Simulation summary

| compound | space group | system | method | result | lab value |
|---|---|---|---|---|---|
| NaLi2H3 | P-3m1 | +2% uniaxial strain along [11-20] | GW (G0W0 from PBE) | calculated band gap 5.72 eV | - |
| CdGa2GeN4 | I-4 | (001)-plane biaxial strain: -0.75% | HSE06@PBE | calculated band gap 2.10 eV | - |
| rock-salt NaF | Fm-3m | +2% biaxial strain in the (111) plane, other dimensions held | GGA-PBE | energy relative to the unstrained structure 2.556 meV/atom; ⟨σ∥⟩ (tension positive) 1.998 GPa | - |
| lonsdaleite elemental silicon | - | (10-10)-plane biaxial strain: -1% | SCC-DFTB (tight binding) | calculated band gap 1.38 eV | unstrained Si (4H, P63/mmc): optical gap 1.2 eV (single crystal) |